Computed values

Compound & Symmetry & System & Method & Remark & Result \\
\hline
cubic Co7Pt intermetallic & Fm-3m, No. 225 & - & RPA@PBEsol & doubtful: it includes the strain energy of another functional's geometry & formation energy -0.05 eV per atom \\
rhombohedral Ru2IrNiAl4 intermetallic & R-3m, No. 166 & neutral vacant iridium site (Va_Ir), 32 atoms/cell & DFT-PBEsol & - & density of states within about 0.4 eV of the Fermi level 0.244 states/eV per atom \\
rhombohedral CaNi2P2O8 & R-3, No. 148 & - & DFT-r2SCAN & - & largest spin moment on one atom 1.699 μB \\
cubic Au3In4 intermetallic & I-43d, No. 220 & copper-for-gold substitution (Cu_Au), 1 out of 12 & PET-OMAD-S (machine-learned potential) & - & substitution energy 0.72 eV \\
trigonal nickel platinum germanide (Ni6PtGe4) & P3m1, No. 156 & antimony-for-germanium substitution (Sb_Ge) (site 1 of 4), 1 out of 12 & optB88-vdW & doubtful: it includes the strain energy of another functional's geometry & substitution energy -0.16 eV \\
monoclinic barium manganese gallium germanide (BaMnGa2Ge) & P2/m, No. 10 & - & r2SCAN+rVV10 & - & density of states within about 0.4 eV of the Fermi level 0.362 states/eV per atom \\
monoclinic CdHg4Se2S3 & C2, No. 5 & - & DFT-PBEsol & - & formation energy -0.26 eV per atom \\
rhombohedral In7P5Sb2 & R3m, No. 160 & - & optB88-vdW & - & calculated gap between filled and empty levels 0.000 eV \\
rhombohedral Ga2Al2N3P & R3m, No. 160 & (11-20) facet, 4.9-Å-thick slab & DFT-HSE06 & - & calculated band gap 1.71 eV \\
InGaAlAs3 & P3m1 & (11-20) surface, 6.2 Å film & PBEsol+D3(BJ) & - & calculated smallest direct gap 0.615 eV \\
monoclinic Nb2V5Mo5 intermetallic & C2/m, No. 12 & neutral antisite vanadium on the niobium sublattice, 36 atoms/cell & r2SCAN+SOC & - & density of states within about 0.4 eV of the Fermi level 0.912 states/eV per atom \\
orthorhombic MoSTe & Imm2, No. 44 & two-dimensional crystal, 2-layer & DFT (LDA) & - & ionization potential 5.19 eV \\
rhombohedral PtNi6 intermetallic & R-3m, No. 166 & (11-20) facet, 3.8-Å-thick slab & DFT-r2SCAN & - & work function 4.59 eV \\
PtCu2 & I41/amd & (001) surface, 22.3 Å film & DFT-PBEsol & - & surface energy 2.05 J/m² \\
tetragonal ordered Ba0.25Sr0.75S & P4/mmm, No. 123 & (110) facet, 6.1-Å-thick slab & HISS & - & calculated smallest direct gap 3.939 eV \\
rhombohedral MgCd4S3Se2 & R3m, No. 160 & - & r2SCAN+D3(BJ) & - & mean electron effective mass 0.15 electron masses \\
beta-diniobium carbide & - & (11-20) facet, 8.1-Å-thick slab & DFT-PBEsol & - & surface energy 3.52 J/m² \\
trigonal IrSn intermetallic & P-3m1, No. 164 & lutetium-for-iridium substitution (Lu_Ir), 1 out of 18 & DFT-r2SCAN & - & density of states within about 0.4 eV of the Fermi level 0.411 states/eV per atom \\
tetragonal Hg2SnSiAs4 & I-4, No. 82 & (100) facet, 15.0-Å-thick slab & DFT-HSE06 & - & electron affinity 4.06 eV \\
tetragonal Mg2Pd3Zn intermetallic & P4/mmm, No. 123 & (110) facet, 4.2-Å-thick slab & DFT-PBEsol & - & density of states within about 0.2 eV of the Fermi level 0.371 states/eV per atom \\
MgRuO4 & P2/c & - & MACE-MPA-0 (machine-learned potential) & - & volume 11.2 Å³ per atom \\
cubic AuCu intermetallic & Pm-3m, No. 221 & (110) facet, 6.5-Å-thick slab & rev-vdW-DF2 & doubtful: it includes the strain energy of another functional's geometry & surface energy 1.31 J/m² \\
orthorhombic Cu3Ag2Cd intermetallic & Cmmm, No. 65 & - & DFT-PBEsol & - & formation energy 0.08 eV per atom \\
trigonal Co2Pd3Ni intermetallic & P3m1, No. 156 & - & DFT-PBEsol & - & volume 12.7 Å³ per atom \\